With LAK on r²SCAN geometries, we obtain for an O atom (bonded to 4 Zn at 1.82 to 2.18 Å) in a-GaZnO (Ga:Zn = 1:5) (quenched structure 2, no defects) (remark: such values missed their lab check; a learned potential made the glass) an oxygen-17 quadrupolar coupling C_Q of 3.19 MHz.

With transition-state theory with Eckart tunneling on PBE0-D3(BJ)//ωB97X-D3(BJ), we obtain for WCl5 + SiH(CH3)3 → WHCl4 + SiCl(CH3)3 (gas-phase ligand exchange) (remark: not checked against measurements; strong spin-orbit coupling is left out) a base-10 logarithm of the limiting high-pressure rate constant k_∞ in cm³ molecule⁻¹ s⁻¹ at 100 °C of -17.8, a base-10 logarithm of the limiting high-pressure rate constant k_∞ in cm³ molecule⁻¹ s⁻¹ at 200 °C of -17.2, a base-10 logarithm of the limiting high-pressure rate constant k_∞ in cm³ molecule⁻¹ s⁻¹ at 300 °C of -16.7 and a base-10 logarithm of the limiting high-pressure rate constant k_∞ in cm³ molecule⁻¹ s⁻¹ at 400 °C of -16.4.

Calculations on an O atom (bonded to 3 In and 1 Zn; 2.77 Å from the defect) at interstitial H (charge +1; as a hydroxyl; nearest metals Zn at 2.4 Å, Zn at 2.5 Å, Zn at 2.5 Å, Zn at 2.5 Å and In at 2.6 Å) in a-InZnO (In:Zn = 1:3) with r2SCAN (remark: such values missed their lab check; a learned potential made the glass) yield an oxygen-17 quadrupolar coupling C_Q of -2.25 MHz and a quadrupolar asymmetry of 0.38.

With harmonic transition-state theory on rev-vdW-DF2, we obtain for the reaction CH3OH* → CH3O* + H* on Ru(0001) precovered with 1.9 (EtCp) per nm² (1.59 nm² cell) (remark: this method missed its lab check on clean surfaces' barriers; any barrier to entering the layer is left out) a log₁₀ of the reaction probability per gas-surface collision at 300 °C, without blocking by the layer of -2.6.

With optB88-vdW//rev-vdW-DF2, we obtain for the reaction Ir(Cp)* + O* → Ir(cyclo[CCHCHCHCH])* + OH* on Ir(111) (remark: the same calculation in rev-vdW-DF2 missed its lab check) an activation energy relative to the separately adsorbed reactants of 1.97 eV.

Calculations on an isolated 1.91 nm thick (100) slab of TiN (Fm-3m) (9 atomic layers thick, [011] transport direction, T = 300 K) with r2SCAN (remark: not checked against measurements) yield a ballistic conductance per unit width at E − E_F = -0.2 eV of 26.9 G₀/nm, a ballistic conductance per unit width at E − E_F = -0.1 eV of 28.8 G₀/nm, a ballistic conductance per unit width at E − E_F = +0.1 eV of 30.3 G₀/nm and a ballistic conductance per unit width at E − E_F = +0.2 eV of 31.7 G₀/nm.

Calculations on TiCl4 adsorbed on a free monolayer of h-BN (coverage 0.74 per nm², intact) with r²SCAN+rVV10 yield a shortest non-bonded adsorbate Cl to surface B distance of 3.43 angstrom and a largest change in d(Ti–Cl) from the free to the adsorbed molecule of 0.002 angstrom.

With rev-vdW-DF2, we obtain for CH2CH on Al/Sc-terminated Al3Sc(111) (remark: this method missed its lab check) a reaction energy of formation from gaseous CH4 and gaseous H2 of 2.00 eV.